clean Ru(10-10), reaction [C6H5N]H* + Hf(NMe2)4 → [C6H5N]Hf(NMe2)3* + HNMe2 (Hf(NMe2)4 = tetrakis(dimethylamido)hafnium) at a full inhibitor layer of aniline (bound by aniline → C6H6N* + ½ H2; 3.3 per nm²), 0.92 nm² cell
functional: rev-vdW-DF2//r²SCAN+rVV10
remark: not checked against measurements; its electronic state is in doubt; r2SCAN+rVV10's magnetism here may be an artefact
transition-state energy relative to the separated reactants: 0.70 eV
ΔEr for forming the adsorbed products from the non-interacting reactants: 0.13 eV
overall energy change of reaction from isolated reactants to isolated products: -0.20 eV

a-HfO2 slab with 6.7 surface OH per nm², reaction O-[C3H9Si]* + ZnEt2 → O-ZnEt* + [C3H9Si]Et (ZnEt2 = diethylzinc) at a full inhibitor layer of (dimethylamino)trimethylsilane (bound by SiMe3(NMe2) + H* → SiC3H9* + C2H7N; 2.5 per nm²), less one molecule per cell,, 1.19 nm² cell
functional: r²SCAN+rVV10
remark: not checked against measurements; one patch of a glass that a learned potential made
transition-state energy relative to the separated reactants: 1.06 eV
ΔE‡ (from the adsorbed state): 2.04 eV
ΔEr for forming the adsorbed products from the non-interacting reactants: -0.35 eV
overall energy change of reaction from isolated reactants to isolated products: 0.06 eV